Task: estimate the optB88-vdW//rev-vdW-DF2 result for Cl–H bond cleavage in adsorbed HCl, leaving Cl* and H*, on Ti5Si3(0001) with mixed Si/Ti termination (remark: the same calculation in rev-vdW-DF2 missed its lab check; the program warned about an electronic state; the saddle is mainly another motion than the bond's breaking).
Answer: activation barrier relative to the adsorbed reactant 0.01 eV and transition-state energy relative to the gas-phase reactant -0.48 eV

Task: estimate the r2SCAN+rVV10//rev-vdW-DF2 result for the reaction Rh(acac)3* → Rh(CH3C(O)CHC(CH2)O)(acac)2* + H* on Rh(211) precovered with 1.1 acac per nm² (1.78 nm² cell, acac: acetylacetonate) (remark: the same calculation in rev-vdW-DF2 missed its lab check on clean surfaces' barriers; the barrier may be too high, as the path starts above the reactants' lowest state; the slab's lower magnetic state isn't used).
Answer: activation barrier relative to the adsorbed reactant 0.46 eV and ΔETS relative to the clean surface (gas-phase reference for both) 0.42 eV

Task: estimate the optB88-vdW//rev-vdW-DF2 result for Nb(CH3)3Cl2* → Nb(CH3)3Cl* + Cl* on NbSi2(10-12), Si-terminated, 3.3 N(CH3)2 nm⁻² precoverage (1.53 nm² surface supercell) (remark: the same calculation in rev-vdW-DF2 missed its lab check on clean surfaces' barriers; the layer rearranges into a higher form than its reference, and a lower one may exist; the surface itself rearranges; the search may have missed a lower arrangement of the layer).
Answer: activation barrier relative to the adsorbed reactant 0.12 eV

Task: estimate the rev-vdW-DF2 result for the reaction Cu(acac)2* → Cu(acac)* + acac* on Al-terminated θ-CuAl2(001) precovered with 5.5 C2H5 per nm² (1.83 nm² cell, acac: acetylacetonate) (remark: this method missed its lab check on clean surfaces' barriers; the surface itself rearranges; the layer rearranges into a higher form than its reference, and a lower one may exist; an adsorbed state may be short-lived; it may split as it lands).
Answer: activation barrier relative to the adsorbed reactant 0.07 eV

Q: What does RPBE//rev-vdW-DF2 give for the reaction HfH(cyclo[CCHCHCHCH])Cp(NH)* → HfH(cyclo[CCHCHCHCH])(Cp)* + NH* on Hf/N-terminated HfN(100)?
A: The activation barrier relative to the adsorbed reactant is 1.86 eV.

Task: estimate the rev-vdW-DF2 result for the reaction HI* → H* + I* on Mo(110) precovered with 1.1 PhMe per nm² (1.75 nm² cell) (remark: this method missed its lab check on clean surfaces' barriers).
Answer: activation barrier relative to the adsorbed reactant 0.04 eV and reverse barrier height, Eb,rev, from products at infinite separation on the surface 2.60 eV

Q: What does rev-vdW-DF2 give for the elementary step Co(CO)3(NO)* → Co(CO)3* + NO* over the Al/Co termination of CoAl(110) after deposition of 14.3 Al atoms per nm² (0.91 nm² surface supercell) (remark: this method missed its lab check on clean surfaces' barriers; the surface itself rearranges; the layer rearranges into a lower form than its reference; an adsorbed state may be short-lived; only an estimate, as no saddle converged)?
A: The activation barrier relative to the adsorbed reactant is 0.38 eV.

Task: estimate the RPBE//rev-vdW-DF2 result for the F-transfer step from adsorbed IrF3 to the Ir(100) surface, IrF3* → IrF2* + F* (remark: further bonds break past the saddle).
Answer: activation barrier relative to the adsorbed reactant 0.35 eV

Task: estimate the r2SCAN+rVV10//rev-vdW-DF2 result for the reaction CH3CH(CH3)OH* → CH3CH(CH3)O* + H* on Ru(0001) precovered with 1.9 (Cp) per nm² (1.59 nm² cell) (remark: the same calculation in rev-vdW-DF2 missed its lab check on clean surfaces' barriers).
Answer: activation barrier relative to the adsorbed reactant 0.61 eV

Task: estimate the optB88-vdW//rev-vdW-DF2 result for surface decomposition of Ni(CH2CHCH2)* to Ni(CH2CHCH)* + H* on the Al termination of NiAl(100) (remark: the same calculation in rev-vdW-DF2 missed its lab check).
Answer: activation barrier relative to the adsorbed reactant 0.84 eV

Q: What does rev-vdW-DF2 give for the scission of Me-amd* into CH3NC(CH3)NCH2* and H* on the Cu(111) slab (Me-amd: N,N'-dimethylacetamidinate) (remark: this method missed its lab check)?
A: The activation barrier relative to the adsorbed reactant is 1.21 eV.

Q: What does optB88-vdW//rev-vdW-DF2 give for the reaction Sc(Me-amd)Cp2* → Sc(CH3NC(CH3)NCH2)Cp2* + H* on Sc/Si-terminated ScSi(010) (axes c < a < b) (Me-amd: N,N'-dimethylacetamidinate) (remark: the same calculation in rev-vdW-DF2 missed its lab check; an adsorbate's ring lies on the surface, and has nearly left its metal; further bonds break past the saddle)?
A: The activation barrier relative to the adsorbed reactant is 1.07 eV.

Q: What does optB88-vdW//rev-vdW-DF2 give for the reaction ScCp2Cl* → Sc(cyclo[CCHCHCHCH])CpCl* + H* on Al/Sc-terminated Al3Sc(111) precovered with 5.4 C2H5 per nm² (2.03 nm² surface supercell) (remark: the same calculation in rev-vdW-DF2 missed its lab check on clean surfaces' barriers; the barrier may be too high, as the path starts above the reactants' lowest state)?
A: The activation barrier relative to the adsorbed reactant is 2.11 eV and the transition-state energy relative to the gas-phase reactant is 1.18 eV.

Q: What does rev-vdW-DF2 give for the reaction MoH2(NH3)Cp2* → MoH2Cp2* + NH3* on Mo/N-terminated β-Mo2N(001) (remark: this method missed its lab check; an adsorbate's ring lies on the surface, and has nearly left its metal; the barrier may be far too high, as the path may not begin at the reactant's lowest pose)?
A: The activation barrier relative to the adsorbed reactant is 1.20 eV.

Q: What does RPBE//rev-vdW-DF2 give for the reaction Co(acac)3* → Co(CH3C(O)CHC(CH2)O)(acac)2* + H* on Si-terminated CoSi2(111) precovered with 16.1 Si per nm² (1.49 nm² cell, acac: acetylacetonate) (remark: the reactant is unbound in this method, so this means little)?
A: The activation barrier relative to the adsorbed reactant is 2.16 eV.

Q: What does rev-vdW-DF2 give for Ta(CH3O)5(ads) → Ta(CH3O)4(ads) + CH3O(ads) on ε-TaN(10-11) (N termination) (remark: this method missed its lab check)?
A: The activation barrier relative to the adsorbed reactant is 0.42 eV and the transition-state energy relative to the gas-phase reactant is -4.17 eV.